First-principles data

Sc$_{3}$AsTe$_{2}$ (R-3m) | a calculation of the electrons' pair interaction (RPA screening on LDA's bands) | screened Coulomb repulsion μ: 0.38
CsCl-type cobalt aluminide | a calculation of the electrons' pair interaction (RPA screening on LDA's bands) | screened Coulomb repulsion μ: 0.25
Y$_{4}$BiTe$_{3}$ (Pm-3m) | a calculation of the electrons' pair interaction (RPA screening on LDA's bands) | screened Coulomb repulsion μ: 0.24